First-principles data

| formula | symmetry | experiment | functional | net magnetic moment [μB/atom] |
|---|---|---|---|---|
| tetragonal intermetallic Pd$_2$Fe$_3$ | I4/mmm, #139 | - | r²SCAN | 1.85 |
| PbO-type FeTe | - | - | r2SCAN+rVV10 | 1.23 |
| ZnCo2Mn2O8 | C2 | - | r²SCAN | 0.54 |
| bcc Fe | Im-3m | saturation moment per atom = 2.2 μB (bcc) | PBE | 2.19 |